First-principles data

tetragonal Ir$_{2}$NiTi (space group P4/mmm, #123); DFT-r2SCAN; magnetization M 0.00 μB per atom
monoclinic ZnNi$_{2}$B (space group C2/m, #12); DFT-r2SCAN; magnetization M 0.00 μB per atom